Calculated properties

1. ZrSSe/ZrSe2 van der Waals bilayer sliding from AbC AcB to AbC BaC stacking, upper ZrSSe layer with S facing ZrSe2, Se facing vacuum and Zr in between, sites lettered from the bottom, anions in capitals, strained to a common lattice: optB86b-vdW (remark: not checked against measurements; sensitive to the choice of valence shells) interlayer binding energy density in AbC BaC stacking 20.97 meV Å⁻², energy barrier for layer sliding, leaving AbC BaC stacking 12.48 meV per unit cell, areal sliding energy barrier out of AbC BaC stacking 1.033 meV Å⁻², energy barrier for layer sliding, leaving AbC AcB stacking 11.91 meV per unit cell, maximum lateral shear stress between the layers, starting from AbC BaC stacking 236 MPa
2. a bilayer of GaSe-type GaInSe2 (Se-In-Ga-Se from the bottom) on SnSe2 sliding from AbC AccA to AbC BaaB stacking, sites lettered from the bottom, anions in capitals, strained to a common lattice: r2SCAN+rVV10 (remark: not checked against measurements) interlayer binding energy (in AbC AccA stacking) 15.55 meV/Å², per-cell sliding energy barrier out of AbC AccA stacking 19.73 meV per unit cell, ΔE_slide/A out of AbC AccA stacking 1.542 meV Å⁻², sliding energy barrier per cell from AbC BaaB stacking 11.09 meV per unit cell
3. few-layer WS2 (N = 6, stacking order AbA BcB AbA BcB AbA BcB), sites lettered from the bottom, anions in capitals: optB86b-vdW (remark: not checked against measurements; this method probably binds layers somewhat too strongly) interlayer binding energy Eb per interface 25.13 meV Å⁻²
4. a bilayer of WSiGeN4 (N-Ge-N-W-N-Si-N from the bottom) on WSiGeN4 (N-Si-N-W-N-Ge-N from the bottom) sliding from AbBcBbA BaAcAaB to AbBcBbA CbBaBbC stacking, sites lettered from the bottom, anions in capitals: LDA (remark: not checked against measurements; the LDA lacks long-range dispersion) interlayer binding energy (in AbBcBbA BaAcAaB stacking) 12.57 meV/Å²
5. SnS2 monolayer on a polar CuBiP2S6 monolayer, √3×√3 on 1×1 cells, rotated by 30°, the polar layer strained to fit, the polar layer's dipole towards SnS2, which lies on its side with the Cu: r2SCAN+rVV10 (remark: not checked against measurements) binding energy per area between adjacent layers 16.33 meV Å⁻², interlayer distance between facing atomic planes 3.100 Å, V(top vacuum) − V(bottom vacuum) 0.295 V, sheet density of electrons donated to SnS2 by the polar layer 1.33 ×10¹² cm⁻²
6. bilayer of WSiGeN4 (N-Ge-N-W-N-Si-N from the bottom) on MoSi2N4 sliding from AbBcBbA BcCaCcB to AbBcBbA CaAbAaC stacking, sites lettered from the bottom, anions in capitals, strained to a common lattice: rev-vdW-DF2 (remark: not checked against measurements; this method probably binds layers somewhat too strongly) interlayer binding energy (in AbBcBbA BcCaCcB stacking) 22.35 meV/Å², sliding barrier (out of AbBcBbA BcCaCcB stacking) 14.21 meV per unit cell, sliding barrier per area (out of AbBcBbA BcCaCcB stacking) 1.910 meV/Å², sliding barrier (out of AbBcBbA CaAbAaC stacking) 9.55 meV per unit cell
7. 4-layer stack of H-MoTe2 in AbA CaC BcB CbC stacking, sites lettered from the bottom, anions in capitals: rev-vdW-DF2 (remark: not checked against measurements; sensitive to the choice of valence shells) interlayer binding energy Eb per interface 23.21 meV Å⁻²
8. ZrS2 monolayer on a polar CuGaP2Se6 monolayer, √3×√3 on 1×1 cells, rotated by 30°, the polar layer strained to fit, the polar layer's dipole away from ZrS2, which lies on its side without the Cu: rev-vdW-DF2 (remark: not checked against measurements; sensitive to the choice of valence shells) binding energy per area between adjacent layers 19.12 meV Å⁻², interlayer distance between facing atomic planes 3.040 Å